{"formula": "Ga₄Mg₂Y", "sg": "No. 15", "case": "(001) slab, 8.6 Å thick layer", "xc": "GGA-PBEsol", "computed bandgap [eV]": 0.00}
{"formula": "Mg₅Zr₄", "sg": "No. 139", "case": "(110) slab, 13.9 Å thick layer", "xc": "HSE", "computed bandgap [eV]": 0.00}
{"formula": "RbK2NbO4", "sg": "I-42m", "case": "(100) surface, 5.9 Å film", "xc": "HSE", "computed bandgap [eV]": 4.45}
{"formula": "WCo", "sg": "P63/mmc", "xc": "HSE", "computed bandgap [eV]": 0.00}
{"formula": "BaPt₃", "sg": "No. 166", "case": "(10-10) slab, 3.9 Å thick layer", "xc": "r²SCAN", "computed bandgap [eV]": 0.00}
{"formula": "MgYAl4", "sg": "P-3m1", "case": "(10-10) surface, 9.5 Å film", "xc": "HSE", "computed bandgap [eV]": 0.00}
{"formula": "CaMg₂Rh", "sg": "No. 62", "case": "(010) slab, 11.7 Å thick layer", "xc": "HISS", "computed bandgap [eV]": 0.00}
{"formula": "FeInZr₂", "case": "(110) surface slab, thickness ≈ 9 Å, indices referred to the ordered cell, Al substituted for the outermost In", "xc": "r²SCAN", "computed bandgap [eV]": 0.00}
{"formula": "Al₂Ga₃Sb₅", "sg": "No. 5", "case": "(100) slab, 4.8 Å thick layer", "xc": "HSE", "computed bandgap [eV]": 0.18, "experiment": "Al0.4Ga0.6Sb (alloy, F-43m): band gap 1.16 eV (300 K, cast ingot, p-type 8.6e17 to 2.8e18 cm-3, optical)"}
{"formula": "BrCuINa", "sg": "No. 156", "case": "(11-20) slab, 10.8 Å thick layer", "xc": "HSE", "computed bandgap [eV]": 3.27}
{"formula": "Au₂Ga₂Sb", "sg": "No. 194", "case": "(0001) slab, 19.2 Å thick layer", "xc": "LDA", "computed bandgap [eV]": 0.00}
{"formula": "Cs₃I₅Rb₂", "case": "(100) surface slab, ~8 Å thick ({211} of the parent cubic lattice), outermost Cs replaced by Tl", "xc": "r²SCAN", "computed bandgap [eV]": 2.46}
{"formula": "Cu2O", "sg": "Pn-3m", "case": "(311) surface, 3.8 Å film", "xc": "HISS", "computed bandgap [eV]": 1.90, "experiment": "bulk Cu2O (cuprite, Pn-3m): band gap 2.1 eV"}
{"formula": "MgTi", "sg": "No. 129", "case": "(101) slab, 10.9 Å thick layer", "xc": "HSE", "computed bandgap [eV]": 0.00}
{"formula": "Al₄Cu₂Ti", "sg": "No. 160", "case": "(11-20) slab, 7.0 Å thick layer", "xc": "HSE", "computed bandgap [eV]": 0.00}
{"formula": "CoFeSn₄", "sg": "No. 97", "xc": "HSE", "computed bandgap [eV]": 0.00}
{"formula": "Ta3Te2", "sg": "I4/mmm", "xc": "r2SCAN+rVV10", "computed bandgap [eV]": 0.00}
{"formula": "AgCaGaMg", "sg": "No. 216", "case": "(110) slab, 4.9 Å thick layer", "xc": "LDA", "computed bandgap [eV]": 0.00}
{"formula": "AuSbSrTe₃", "sg": "No. 11", "case": "(010) slab, 6.6 Å thick layer", "xc": "GGA-PBEsol", "computed bandgap [eV]": 0.65}
{"formula": "CaIr₂Sn₂", "sg": "No. 129", "case": "(110) slab, 8.7 Å thick layer", "xc": "HISS+SOC", "computed bandgap [eV]": 0.00}
{"formula": "InGa2TeSe2", "sg": "Cm", "case": "sheet, 2 layers", "xc": "HSE12s", "computed bandgap [eV]": 1.84}
{"formula": "Hf₃PtSe₈", "sg": "No. 12", "case": "free-standing 2D crystal, 2 ML", "xc": "HISS", "computed bandgap [eV]": 1.42}
{"formula": "Ag₂Au₄Cd₃", "sg": "No. 12", "xc": "HISS", "computed bandgap [eV]": 0.00}
{"formula": "Sc6Ru5Ge", "sg": "Immm", "xc": "HSE", "computed bandgap [eV]": 0.00}